Simulation summary

formula; theory; result
NV⁻ in diamond with side Ge+Ge+Ge at (+2, +2, +2)% strain; VASP (PBE, k-mesh); "ZPL position 1.752 eV; S (Huang-Rhys factor) 6.00"
OV⁰ in strained 3C-SiC (3 side Ge atoms, ε = (−2, −2, 0)%); ΔSCF r²SCAN; ZPL position 1.457 eV
C_B(0,0) C_B(1,0) C_B(1,1) C_N(0,-1) C_N(0,0) C_N(1,1) O_N(2,1) Be_B(1,-1) defect complex in hBN under (+1, 0)% strain; our DFT code (PBE); "ZPL position 2.189 eV; S (Huang-Rhys factor) 0.852; permanent dipole difference of the optical transition 3.35 D; triplet-state energy 2.04 eV"
OV⁰ in 3C-SiC with back C+C+C; VASP (PBE, k-mesh); "ZPL position 0.8064 eV; S (Huang-Rhys factor) 15.40; radiative recombination lifetime 809 ns"